| crystal | space group | method | result | lab value |
|---|---|---|---|---|
| Mg2SnSiO6 | R3 | MACE-MPA-0 (machine-learned potential) | isotropic shear modulus μ (Hill approximation) 84.71 GPa; VRH Young's modulus 214.9 GPa; C11 322.9 GPa; C12 125.0 GPa; C13 66.63 GPa; C33 253.7 GPa | - |
| ScInN2 | Pm | PET-MAD-S 1.6 (machine-learned potential) | isotropic shear modulus μ (Hill approximation) 118.6 GPa; VRH Young's modulus 296.3 GPa; highest Γ-point phonon frequency of the simulation cell 627.5 cm⁻¹; relative energy vs. P2/m ordering -5.309 meV/atom | - |
| Hf2Zr3Pb | P-6m2 | PET-OMat-S (machine-learned potential) | isotropic shear modulus μ (Hill approximation) 43.89 GPa; VRH Young's modulus 113.8 GPa; C11 152.8 GPa; C12 74.36 GPa; C13 50.10 GPa; C33 186.2 GPa | - |
| w-BN | P63mc | PBE+D3(BJ) | isotropic shear modulus μ (Hill approximation) 393.3 GPa; VRH Young's modulus 879.2 GPa; C11 952.5 GPa; C12 134.6 GPa; C13 56.51 GPa | BN (cubic, F-43m): shear modulus = 405 GPa (polycrystal, 298 K, binderless sintered, grain size 2-12 um); BN (phase not stated): Young's modulus = 85.91 GPa (ceramic, 296 K, hot-pressed, parallel orientation) |
| Cu2ScAlO4 | P-3m1 | PBE | isotropic shear modulus μ (Hill approximation) 54.48 GPa; VRH Young's modulus 145.4 GPa; C11 214.5 GPa; C12 74.91 GPa; C13 94.66 GPa | - |
| MnPdCoNi5 | Pmm2 | MACE-MPA-0 (machine-learned potential) | isotropic shear modulus μ (Hill approximation) 91.24 GPa; VRH Young's modulus 234.4 GPa; ν_VRH 0.285; polycrystalline P-wave velocity 5.792 km/s; shear sound speed (polycrystalline) 3.178 km/s; θD^el 463.2 K | - |
| Ge5Si7 | P3m1 | Tersoff (force field) | isotropic shear modulus μ (Hill approximation) 55.02 GPa; VRH Young's modulus 136.6 GPa; C11 167.0 GPa; C12 55.62 GPa; C13 42.00 GPa; C33 178.7 GPa | - |
| Ga4TeSe2S | R3m | PET-OMat-S+D3(BJ) (machine-learned potential) | isotropic shear modulus μ (Hill approximation) 18.66 GPa; VRH Young's modulus 46.40 GPa; C11 84.98 GPa; C12 22.63 GPa; C13 11.08 GPa; C33 37.28 GPa | - |